PtCu4 in I4/m by DFT-PBEsol → energy of formation -0.09 eV per atom
Ba4ZnAg2Al in Pmm2 by GAM (remark: doubtful: it includes the strain energy of another functional's geometry) → energy of formation 0.18 eV per atom
Zr4O4TeS3 in Cm by r2SCAN+D3(BJ) → energy of formation -2.60 eV per atom
CsRb2Na15As6 in P31m by DFT-PBEsol → energy of formation -0.36 eV per atom
NbW2SSe5 in Cm by rev-vdW-DF2 → energy of formation -0.72 eV per atom
Mo3W5Cr in Imm2 by r2SCAN-L (remark: doubtful: it includes the strain energy of another functional's geometry) → energy of formation 0.04 eV per atom
ordered LaSe0.5S1.5 in Pc by MS1 (remark: doubtful: it includes the strain energy of another functional's geometry) → energy of formation -1.96 eV per atom
Hf2ZnC in R-3m by DFT-PBEsol → energy of formation -0.61 eV per atom